r2SCAN meta-GGA predicts that PrAu₂Si₂ (I4/mmm) has a phonon cutoff frequency of 422 1/cm, a mean vibrational frequency of 160 1/cm, a Debye temperature Θ_D based on the mean phonon frequency ⟨ω⟩ of 307 K, a largest gap in the phonon spectrum of 83 1/cm, a phonon zero-point energy E_ZP of 29.8 meV atom⁻¹ and a specific heat at constant volume at 298 K of 0.197 J/g·K.
r2SCAN meta-GGA predicts that GeSiO₄ (I4̄) has a Ge RMS displacement per axis at 0 K of 0.039 Å, a Si RMS displacement per axis at 0 K of 0.044 Å and an O RMS displacement per axis at 0 K of 0.061 Å.
HSE06+SOC predicts that hole carriers in α-magnesium sulfate has a Seebeck coefficient α for a doping density of 1e+18/cm³ at 300 K of 659 μV K⁻¹, a Seebeck coefficient α for a doping density of 1e+19/cm³ at 300 K of 462 μV K⁻¹, a Seebeck coefficient α for a doping density of 1e+20/cm³ at 300 K of 277 μV K⁻¹ and a Seebeck coefficient α for a doping density of 1e+21/cm³ at 300 K of 129 μV K⁻¹.
r²SCAN+SOC gives electrons in the conduction band of Sn₄TeSe₂S (P2/m) (remark: The undoped crystal's own electrons and holes change the coefficient by 10 μV/K or more up to 10²⁰ per cm³ at 300 K, up to 10²⁰ at 600 K and up to 10²⁰ at 900 K, and the second set's often at heavier doping and lower temperature too. Those values, of which some even have their sign reversed, hang on the overlap, and on giving electrons and holes the same relaxation time. r2SCAN can close a real gap. HSE06 gives these bands no gap) a Seebeck coefficient α for a doping density of 1e+18/cm³ at 300 K of -50 μV K⁻¹, a Seebeck coefficient α for a doping density of 1e+19/cm³ at 300 K of -55 μV K⁻¹, a Seebeck coefficient α for a doping density of 1e+20/cm³ at 300 K of -44 μV K⁻¹ and a Seebeck coefficient α for a doping density of 1e+21/cm³ at 300 K of -29 μV K⁻¹.